Simulation summary

Q: What does GGA-PBEsol give for orthorhombic TiAg$_4$ [Immm] (remark: doubtful: it relaxed to a cell whose proportions differ from the given one's by over 8%)?
A: The density of states within about 0.4 eV of the Fermi energy is 0.555 states/eV per atom, the modulus of rigidity (Hill average) is 43.03 GPa, the E$_{VRH}$ is 115.9 GPa, the ν$_H$ is 0.347, the polycrystalline longitudinal sound velocity is 4.355 km s⁻¹ and the transverse sound velocity v$_t$ of the polycrystalline aggregate is 2.107 km s⁻¹.

Task: estimate the N12 result for a Mn$_{Ti}$ center (4-fold site) in tetragonal BaTi$_4$O$_6$ [P4/mmm] (on 1 of 12 sublattice sites).
Answer: density of states within about 0.4 eV of the Fermi energy 0.427 states/eV per atom, spin polarization ratio near the Fermi energy -4.52 %, total spin magnetic moment of the cell 1.32 μ_B and maximum atom-resolved spin moment 1.622 μ_B

Task: estimate the MN15-L result for a Cd$_{Pd}$ center in rhombohedral Pd$_3$AuSn$_2$Sb$_6$ [R$\bar{3}$] (on 1 of 6 sublattice sites).
Answer: density of states within about 0.4 eV of the Fermi energy 0.449 states/eV per atom

Task: estimate the GGA-PBEsol result for a neutral Sn$_{Pt}$ center in triclinic Pt$_2$Pd$_8$Sn [P$\bar{1}$] (33-atom host supercell).
Answer: density of states within about 0.4 eV of the Fermi energy 1.012 states/eV per atom

Q: What does GGA-PBEsol give for tetragonal YAg$_3$Pd$_8$Bi$_4$ [I4/mmm]?
A: The density of states within about 0.4 eV of the Fermi energy is 0.429 states/eV per atom and the E$_{mix}$ (ref. YPd$_2$Bi and AgPd$_2$Bi, both P4/mmm) is -7.499 meV atom⁻¹.

Task: estimate the optB88-vdW result for a Sb$_{Te}$ center (site 4 of 5) in trigonal Pt$_5$S$_2$Se$_3$Te$_5$ [P3m1] (on 1 of 15 sublattice sites).
Answer: density of states within about 0.4 eV of the Fermi energy 0.304 states/eV per atom

Q: What does HSE03 give for a Fe$_{In}$ center in monoclinic SrLa$_2$InN [P2/m] (on 1 of 6 sublattice sites)?
A: The density of states within about 0.4 eV of the Fermi energy is 0.333 states/eV per atom.

Task: estimate the HSE06+D3(BJ) result for a neutral Te$_{V}$ center in triclinic VPt$_2$S$_4$Te$_2$ [P$\bar{1}$] (36-atom host supercell).
Answer: density of states within about 0.4 eV of the Fermi energy 0.084 states/eV per atom, spin polarization ratio near the Fermi energy 13.52 %, total spin magnetic moment of the cell 5.01 μ_B and maximum atom-resolved spin moment 1.942 μ_B

Task: estimate the HSE06 result for P substituting for Se (site 1 of 2) in MgScSe2 [R3m] (1 in 14).
Answer: density of states within about 0.4 eV of the Fermi energy 0.401 states/eV per atom

Q: What does r²SCAN give for a Ga$_{Si}$ center (next to 5 Si, 1 V and 4 W) in tetragonal VWSi$_4$ [P4/mmm] (on 1 of 16 sublattice sites)?
A: The density of states within about 0.4 eV of the Fermi energy is 0.315 states/eV per atom.

Task: estimate the GGA-PBEsol result for monoclinic AgAu$_3$Cu$_2$Sn$_2$ [Pm].
Answer: density of states within about 0.4 eV of the Fermi energy 0.337 states/eV per atom

Task: estimate the GGA-PBEsol result for tetragonal SrIn$_8$ [I4/mmm].
Answer: density of states within about 0.4 eV of the Fermi energy 0.449 states/eV per atom

Task: estimate the HSE06 result for a Bi$_{Sb}$ center in rhombohedral Mg$_3$Pd$_4$Sb [R$\bar{3}$m] (on 1 of 4 sublattice sites).
Answer: density of states within about 0.4 eV of the Fermi energy 0.226 states/eV per atom

Task: estimate the HISS result for a neutral Mg$_{In}$ center in hexagonal Mg$_3$Rh$_2$PdIn$_3$ [P$\bar{6}$2m] (27-atom host supercell).
Answer: density of states within about 0.4 eV of the Fermi energy 0.330 states/eV per atom

Task: estimate the r²SCAN+rVV10 result for a Ge$_{Si}$ center in B20 nickel monosilicide [P2$_1$3] (on 1 of 16 sublattice sites).
Answer: density of states within about 0.4 eV of the Fermi energy 0.332 states/eV per atom

Q: What does HSE06 give for a neutral Cu vacancy (next to 6 Al and 3 Y) in YCuAl [P-62m] (27-atom cell)?
A: The density of states within about 0.4 eV of the Fermi energy is 0.448 states/eV per atom.

Task: estimate the r²SCAN+rVV10+SOC result for Zr substituting for Sc in Mg6LaSc [P4/mmm] (1 in 4).
Answer: density of states within about 0.4 eV of the Fermi energy 0.508 states/eV per atom

Q: What does r²SCAN+SOC give for a neutral Pd$_{La}$ center (12-fold site) in tetragonal La$_2$Pd$_5$Ge$_2$ [P4/mmm] (36-atom host supercell)?
A: The density of states within about 0.4 eV of the Fermi energy is 0.501 states/eV per atom.

Task: estimate the vdW-DF3-opt2 result for IrRh3Cu3 [P63/m].
Answer: density of states within about 0.4 eV of the Fermi energy 1.050 states/eV per atom

Task: estimate the HSE06 result for triclinic Sn$_7$Ge$_3$Si$_4$ [P1].
Answer: density of states within about 0.4 eV of the Fermi energy 0.114 states/eV per atom

Q: What does r²SCAN+D3(BJ)-ATM give for tetragonal Cd$_4$SnS$_5$ [I4/mmm]?
A: The density of states within about 0.4 eV of the Fermi energy is 0.088 states/eV per atom.

Q: What does r²SCAN+rVV10 give for a Ni$_{Cu}$ center (next to 4 Au, 4 Cu and 4 Zn) in orthorhombic Au$_2$Cu$_3$Zn$_3$ [Pmmm] (on 1 of 12 sublattice sites)?
A: The density of states within about 0.4 eV of the Fermi energy is 0.292 states/eV per atom.

Task: estimate the GGA-PBEsol result for a Hf$_{Nb}$ center in orthorhombic TiTaNbMo$_6$ [Fmm2] (on 1 of 4 sublattice sites).
Answer: density of states within about 0.4 eV of the Fermi energy 0.734 states/eV per atom

Q: What does r²SCAN give for a Fe$_{Ir}$ center (4-fold site) in tetragonal Hf$_3$Ir$_5$B$_2$ [P4/mbm] (on 1 of 20 sublattice sites)?
A: The density of states within about 0.4 eV of the Fermi energy is 0.277 states/eV per atom.